Simulation summary

Crystal, Case, Functional, Remark, Result
amorphous GaZnO_x (Ga/Zn = 5/1), "Zn atom (bonded to 4 O; 3.32 Å from the defect) at an O vacancy holding two H (charge +2; as one H on metal and a hydroxyl; the missing O was bonded to 3 Ga; nearest metals Ga at 1.8 Å, Ga at 2.0 Å, Ga at 2.2 Å, Ga at 3.1 Å and Zn at 3.6 Å)", r2SCAN, such values missed their lab check; a learned potential made the glass, quadrupole coupling C_Q of ⁶⁷Zn -17.0 MHz; field-gradient asymmetry η 0.74
amorphous In-Ga-Zn oxide (In:Ga:Zn = 1:4:1), "Zn atom (bonded to 4 O; 3.64 Å from the defect) at an O vacancy (charge 0; the missing O was bonded to 2 Ga and 1 Zn; nearest metals Ga at 1.5 Å, Ga at 1.6 Å, Zn at 2.2 Å, Zn at 3.6 Å and Zn at 3.6 Å)", LAK on r2SCAN geometries, such values missed their lab check; a learned potential made the glass, quadrupole coupling C_Q of ⁶⁷Zn 42.2 MHz
amorphous InZnO_x (In/Zn = 1/3), "Zn atom (bonded to 3 O; to 4 O without the defect; 2.67 Å from the defect) at an O vacancy holding one H (charge +1; as H on metal; the missing O was bonded to 4 Zn; nearest metals Zn at 1.9 Å, Zn at 2.0 Å, Zn at 2.1 Å, Zn at 2.7 Å and Zn at 3.4 Å)", LAK on r2SCAN geometries, "such values missed their lab check; a learned potential made the glass; the sign means little, as η is near 1", quadrupole coupling C_Q of ⁶⁷Zn 52.0 MHz
"In-Ga-Zn oxide (amorphous, 5:1:6 metal atomic ratio)", "Zn atom (bonded to 5 O; to 6 O without the defect; 2.72 Å from the defect) at an O vacancy with one H 2.6 Å away (charge -1; as H on metal; the missing O was bonded to 2 In and 2 Zn; the metals nearest to the vacant site are In at 1.6 Å, In at 1.9 Å, Zn at 2.6 Å, Zn at 2.7 Å and Zn at 2.9 Å)", HSE06 on r2SCAN geometries, "such values missed their lab check; a learned potential made the glass; it may ionize in a larger cell; metals trap two of the electrons, and in HSE06 such forms are almost never as stable as charge +1", quadrupole coupling C_Q of ⁶⁷Zn -24.2 MHz
"In-Ga-Zn oxide (amorphous, 2:1:3 metal atomic ratio)", "Zn atom (bonded to 4 O at 1.89 to 2.03 Å), melt-quench model no. 5, without defects", r2SCAN, such values missed their lab check; a learned potential made the glass, quadrupole coupling C_Q of ⁶⁷Zn -24.2 MHz; field-gradient asymmetry η 0.61
amorphous GaZnO_x (Ga/Zn = 1/2), "Zn atom (bonded to 4 O; 3.69 Å from the defect) at interstitial H (charge -1; as H on metal; nearest metals Ga at 1.5 Å, Ga at 2.6 Å, Zn at 2.9 Å, Zn at 3.0 Å and Ga at 3.1 Å)", r2SCAN, "such values missed their lab check; a learned potential made the glass; usually not the lowest form at this charge; includes a lasting rearrangement of the glass; the sign means little, as η is near 1", quadrupole coupling C_Q of ⁶⁷Zn -16.7 MHz; field-gradient asymmetry η 0.97
amorphous InZnO_x (In/Zn = 1/2), "Zn atom (neighbours O at 1.94, 1.96 and 2.03 Å; H at 1.66 Å; nearest metal Zn at 2.95 Å; 1.66 Å from the defect) at an O vacancy holding one H (charge +1; as H on metal; the missing O was bonded to 4 Zn; nearest metals Zn at 1.8 Å, Zn at 1.8 Å, Zn at 2.0 Å, Zn at 2.4 Å and Zn at 3.1 Å)", r2SCAN, such values missed their lab check; a learned potential made the glass, quadrupole coupling C_Q of ⁶⁷Zn -13.1 MHz; field-gradient asymmetry η 0.81
amorphous In-Ga-Zn oxide (In:Ga:Zn = 1:1:2), "Zn atom (bonded to 4 O; 3.38 Å from the defect) at an O vacancy (charge 0; the missing O was bonded to 1 In, 1 Ga and 2 Zn; nearest metals Zn at 1.8 Å, In at 1.9 Å, Zn at 1.9 Å, Ga at 2.5 Å and Zn at 3.4 Å)", LAK on r2SCAN geometries, such values missed their lab check; a learned potential made the glass, quadrupole coupling C_Q of ⁶⁷Zn -25.0 MHz